Within r²SCAN, the Mn-Pd compound Mn₃Pd₅ (space group Cmmm) (wavelength: 827, thickness: 10) is found to have a least plasma energy over polarisations of 4.48 eV, a ratio of the second-greatest to the greatest of the three principal plasma energies of 0.99, a reflectance at 827 nm of 50 %, a plasmonic quality −ε1/ε2 at 827 nm of 0.00, a lightness L* of 83 and a redness a* of -2.
Within r2SCAN+rVV10, magnesium mercury zinc selenide (Mg₂HgZn₂Se₅) (space group I-4m2) is found to have a density of 5.13 g/cm³, an energy above competing phases of 27 meV/atom and a cohesive energy of 3.06 eV/atom.